Calculated properties

Task: estimate the rev-vdW-DF2 result for TaV3Se10 (space group Pm).
Answer: E_mix (ref. V2Se5 and Ta2Se5, both Pmmn) 3.601 meV/atom